- Y3AlSe2, slab cut parallel to the (001) plane, ≈13-Å-thick layer with the outermost Y substituted by Sc, indices in the ordered crystal's lattice basis: HSE06 work function Φ 3.14 eV
- Sc2C (discandium carbide) (P-3m1), Sb dopant on a Sc site, 1 in every 18 substituted: optB86b-vdW (remark: doubtful: it includes the strain energy of another functional's geometry) ΔE_sub 1.51 eV
- Pd7InSb2(100) surface (I4/mmm), 8.0 Å slab: GGA-PBEsol surface energy 1.27 J/m2
- IrRh8 (I4/mmm): HSE06 DOS near EF (about ±0.2 eV) 0.901 states/eV per atom
- Tl2ZrBr6 (C2/m), Zn dopant on a Tl site, 1 in every 8 substituted: ωB97X computed HOMO-LUMO energy gap ΔEHL 5.735 eV, net spin magnetic moment per cell 1 Bohr magnetons, highest spin magnetic moment among all atomic sites 0.708 Bohr magnetons
- Ga2Sn2Bi(100) surface (P4/mbm), 4.3 Å slab: LDA computed energy band gap 0.00 eV
- RbK5As2 (P3m1), (11-20) surface, 11.5 Å film: PET-OMAD-S (machine-learned potential) surface energy 0.23 J/m2
- Ag2Au3Sn (C2): HSE06 (remark: doubtful: it includes the strain energy of another functional's geometry) enthalpy of formation -0.06 eV per atom
- RbScS2(11-20) surface (R-3m), 7.6 Å slab: TASK conduction band minimum below the vacuum level 1.40 eV
- Ag4Al3GaTe8 (P1): HSE06 average distance from Al to its 4 nearest neighbors 2.636 angstrom
- hexagonal zirconium(II) oxide: MACE-MPA-0 (machine-learned potential) enthalpy of formation -2.46 eV per atom
- LaCoPdP2 (P4/nmm): LDA (remark: doubtful: it includes the strain energy of another functional's geometry) enthalpy of formation -1.14 eV per atom
- ScIn2CrS6 (R3), neutral Li at an interstitial site, supercell of 40 atoms: GGA-PBEsol net spin magnetic moment per cell 11 Bohr magnetons, highest spin magnetic moment among all atomic sites 2.522 Bohr magnetons
- Y4AsSe3 (Pm-3m), Gd dopant on an Y site (next to 2 As and 4 Se), 1 in every 16 substituted: HSE06 DOS near EF (about ±0.4 eV) 0.395 states/eV per atom, electron spin polarization in an energy window around EF 1.80 %, net spin magnetic moment per cell 7.444 Bohr magnetons, highest spin magnetic moment among all atomic sites 7.137 Bohr magnetons
- Lu2Te3 (lutetium sesquitelluride) (Fddd): HISS+SOC computed energy band gap 1.15 eV
- Ca6Mg3Cu10Au2Ga9 (C222), pair in the close arrangement: HSE12s DOS near EF (about ±0.4 eV) 0.379 states/eV per atom
- SrCuMnTe3(010) surface (P21/m), 4.1 Å slab: r2SCAN+rVV10 IP 5.09 eV
- YTiSi2O7 (C2), H dopant on an O site (site 2 of 4), 14.3% H substitution: optB86b-vdW+U net spin magnetic moment per cell 2 Bohr magnetons, highest spin magnetic moment among all atomic sites 1.620 Bohr magnetons
- MnNiN2 (I-42d): MACE-MPA-0 (machine-learned potential) (remark: without LO-TO splitting) maximum zone-center phonon frequency (no LO-TO splitting) 378 cm-1
- LiSr4Fe3O12 (Im-3m), neutral O vacancy (next to 2 Fe), supercell of 40 atoms: r2SCAN+rVV10 (remark: doubtful) net spin magnetic moment per cell 20.73 Bohr magnetons
- HgZn2SSe2 (Pm), neutral Zn vacancy (site 1 of 4), supercell size: 24 atoms, reference: pure elements: r2SCAN+rVV10 defect formation energy 3.39 eV
- La3NbO7 (Cmcm), Ca dopant on a La site (4-fold site), 8.33% Ca substitution: HSE06 computed widest band gap in the vicinity of the Fermi level 3.740 eV, computed HOMO-LUMO energy gap ΔEHL 0.498 eV, net spin magnetic moment per cell 1 Bohr magnetons, highest spin magnetic moment among all atomic sites 0.229 Bohr magnetons [experiment: undoped La3NbO7 (phase not stated): band gap 3.9 eV (powder)]
- Ba2AuO2Cl (R-3m), neutral Au vacancy, 42-atom cell: r²SCAN net spin magnetic moment per cell 1 Bohr magnetons, highest spin magnetic moment among all atomic sites 0.066 Bohr magnetons
- In2Al2PAs3(11-20) surface (P3m1), 10.3 Å slab: HSE06 IP 5.53 eV